Computed values

Ba2CaNbSe6 (C2/m) | MACE-MPA-0 (machine-learned potential) (remark: doubtful: it relaxed to a cell whose proportions differ from the given one's by over 8%) | frequency of the lowest Γ-point optical mode (negative values denote imaginary frequencies) -31.93 cm⁻¹
MoBr6 (P-31m) | rVV10 | frequency of the lowest Γ-point optical mode (negative values denote imaginary frequencies) 46.28 cm⁻¹